Calculated properties

* unsupported 8-cation-layer (101) slab cleaved from ferroelectric o-ZrO2 (Pca21), polar axis c, in-plane lattice relaxed, with areas as cut, bare, faces named by its polarization as cut: r²SCAN on r²SCAN+rVV10 geometries (remark: not checked against measurements) relative energy of the parent bulk polymorph, referenced to bulk monoclinic P21/c 50.0 meV per cation
* freestanding (112)-oriented tetragonal HfO2 (P42/nmc) thin film with a thickness of 8 cation layers, indexed on a 3.6 × 3.6 × 5.2 Å cell, with 1 HF taken up on each face per 36 Å² cell: one-shot HSE06 on r²SCAN+rVV10 orbitals and geometries (remark: not checked against measurements) relative energy of the parent bulk polymorph, referenced to bulk monoclinic P21/c 155.5 meV per cation
* a free-standing (001) film of 6 cation layers cut from polar orthorhombic (Pca21) Hf0.5Zr0.5O2, polar axis c, Hf and Zr in alternate planes, with 1 H2O taken up on each face per 26 Å² cell, faces named by its polarization as cut: one-shot HSE06 on r²SCAN+rVV10 orbitals and geometries (remark: not checked against measurements) relative energy of the parent bulk polymorph, referenced to bulk monoclinic P21/c 66.7 meV per cation